Calculated properties

- Ge2BiSbTe2Se3 (Cm): PBE+rVV10L (remark: doubtful: it includes the strain energy of another functional's geometry) mixing energy relative to Ge$_2$BiSbTe$_5$ and Ge$_2$BiSbSe$_5$ in the Cm structure 1.046 meV per atom